Compound, System, Functional, Remark, "Mean initial-state In 1s binding-energy shift (of the 14 bonded to 5 O, relative to the mean of all) [eV]", "Mean initial-state In 1s binding-energy shift (of the 9 bonded to 6 O, relative to the mean of all) [eV]"
amorphous In-Ga-O with In:Ga = 1:2, "24 In atoms, pristine, quenched model 8", DFT-r2SCAN, not checked against measurements; a learned potential made the glass, 0.02, -0.10